| Crystal | Symmetry | Theory | Result |
|---|---|---|---|
| Mn₂(SO₄)₃ (manganese(III) sulfate) | C2/c, No. 15 | r²SCAN+U | effective mass of conduction electrons along a direction inclined 14° to the reciprocal lattice vector a* 0.76 m₀; b-axis electron effective mass 3.5 m₀; electron effective mass me* at 14° from c 15 m₀ |
| BiSb₃Se₆ | P2₁/m, No. 11 | r²SCAN+rVV10 | b-axis electron effective mass 0.14 m₀; electron mass 2° off the [101] direction 0.23 m₀; [10−1]-direction electron mass 0.52 m₀ |
| Tl₃Sr₂NpS₆ | C2/m, No. 12 | r²SCAN+rVV10 | b-axis electron effective mass 5.5 m₀; electron effective mass me* at 5° from c 25 m₀; effective mass of conduction electrons along a direction inclined 5° to the reciprocal lattice vector a* 30 m₀ |
| alpha-copper molybdate | - | DFT-r2SCAN | electron mass 7° off the a-axis 6.3 m₀; electron effective mass me* at 10° from c 9.0 m₀ |
| MgMn8Si10O30 | P1 | r²SCAN+U | electron mass 12° off the a-axis 9.1 m₀; electron effective mass me* (17° off the b-axis) 12 m₀ |
| MgGe₂Br₆ | C2/m, No. 12 | r²SCAN+rVV10 | b-axis electron effective mass 0.32 m₀; electron mass 25° off the [101] direction 0.41 m₀; electron mass 16° off the [10−1] direction 4.5 m₀ |
| Bi₂ZnSe₄ | C2/m, No. 12 | r²SCAN+rVV10 | b-axis electron effective mass 0.16 m₀; electron effective mass me* at 2° from c 0.30 m₀; effective mass of conduction electrons along a direction inclined 2° to the reciprocal lattice vector a* 0.65 m₀ |
| ZnS₂O₇ (zinc disulfate) | P-1, No. 2 | DFT-r2SCAN | electron effective mass m* along a direction tilted 18° from the reciprocal axis b* 0.54 m₀; electron mass 20° off the a-axis 0.57 m₀; electron effective mass at 15° from the normal to the ab plane 0.59 m₀ |
| FrBa₂Cr₂F₁₁ | I4/mmm, No. 139 | r²SCAN+U | electron effective mass in the ab plane 9.0 m₀; electron m* (∥ c) 2.9 m₀ |
| CdGa₄Sb₄S | R3m, No. 160 | r²SCAN+rVV10 | electron effective mass in the ab plane 0.066 m₀; electron m* (∥ c) 0.080 m₀ |
| Fe₂Ti₃W(PO₄)₆ | P1, No. 1 | r²SCAN+U | electron mass 5° off the [111] direction 20 m₀ |
| KSrPuO₄ | Cm, No. 8 | DFT-r2SCAN | b-axis electron effective mass 16 m₀ |
| Li₃IrH₄ | Cmcm, No. 63 | DFT-r2SCAN | electron m* (∥ a) 0.055 m₀; b-axis electron effective mass 0.83 m₀; electron m* (∥ c) 1.2 m₀ |
| K₃Tb₂SbTe₆ | C2/m, No. 12 | r²SCAN+rVV10 | electron effective mass at 4° from the normal to the ab plane 0.90 m₀; electron mass 4° off the a-axis 1.5 m₀; b-axis electron effective mass 2.8 m₀ |
| ordered NaMgAs₀.₅P₀.₅ | P4mm, No. 99 | DFT-r2SCAN | electron effective mass in the ab plane 0.18 m₀; electron m* (∥ c) 0.48 m₀ |
| HfGeBr6 | C2/m | r²SCAN+rVV10 | [10−1]-direction electron mass 0.36 m₀; [101]-direction electron mass 1.1 m₀; b-axis electron effective mass 17 m₀ |
| NaTl₂MnCl₆ | I4/m, No. 87 | r²SCAN+U+rVV10 | electron effective mass in the ab plane 3.3 m₀; electron m* (∥ c) 11 m₀ |
| Na₃AmBr₆ | R3, No. 146 | r²SCAN+rVV10 | electron effective mass in the ab plane 40 m₀ |
| Ce₂Te₄O₁₁ | C2/c, No. 15 | r²SCAN+U | electron effective mass me* at 12° from c 1.3 m₀; b-axis electron effective mass 3.7 m₀; effective mass of conduction electrons along a direction inclined 12° to the reciprocal lattice vector a* 5.2 m₀ |
| KLaSiTe₄ | P2₁, No. 4 | r²SCAN+rVV10 | b-axis electron effective mass 0.53 m₀; electron mass 4° off the a-axis 1.5 m₀; electron effective mass at 4° from the normal to the ab plane 9.9 m₀ |
| K2HfCl8 | C2/m | r²SCAN+rVV10 | effective mass of conduction electrons along a direction inclined 12° to the reciprocal lattice vector a* 0.97 m₀ |
| Cs₂ZrBr₂F₄ | I4/mmm, No. 139 | r²SCAN+rVV10 | electron effective mass in the ab plane 16 m₀; electron m* (∥ c) 5.6 m₀ |
| YIr₂O₆ | P-31m, No. 162 | DFT-r2SCAN | electron effective mass in the ab plane 4.7 m₀ |
| ZrF₄ (zirconium tetrafluoride) | I4₁/amd, No. 141 | DFT-r2SCAN | electron effective mass in the ab plane 8.0 m₀; electron m* (∥ c) 9.8 m₀ |
| KCaVO₄ | Cmcm, No. 63 | DFT-r2SCAN | electron m* (∥ a) 1.4 m₀; b-axis electron effective mass 1.7 m₀; electron m* (∥ c) 4.7 m₀ |
| K3NpPu3Se8 | R-3m | r²SCAN+rVV10 | electron effective mass in the ab plane 2.6 m₀ |
| NaZnRhF₆ | P-31c, No. 163 | DFT-r2SCAN | electron effective mass in the ab plane 19 m₀ |
| SbOSe | C2, No. 5 | r²SCAN+rVV10 | b-axis electron effective mass 0.36 m₀; electron effective mass me* at 32° from c 0.56 m₀; electron mass 24° off the [101] direction 0.80 m₀ |
| CsZnGaAs₂ | C2/m, No. 12 | r²SCAN+rVV10 | b-axis electron effective mass 0.15 m₀; electron m* (∥ a) 0.33 m₀; conduction-band effective mass normal to the (001) plane 1.7 m₀ |
| Na3Ac2USe6 | C2/m | r²SCAN+rVV10 | b-axis electron effective mass 0.32 m₀; electron effective mass at 8° from the normal to the ab plane 0.52 m₀; electron mass 8° off the a-axis 0.72 m₀ |
| Cu2ZnSiTe2S2 | C2 | DFT-r2SCAN | b-axis electron effective mass 0.18 m₀; electron effective mass me* at 20° from c 0.21 m₀; effective mass of conduction electrons along a direction inclined 20° to the reciprocal lattice vector a* 0.22 m₀ |
| KBC₄N₄ | I4₁/a, No. 88 | DFT-r2SCAN | electron effective mass in the ab plane 14 m₀ |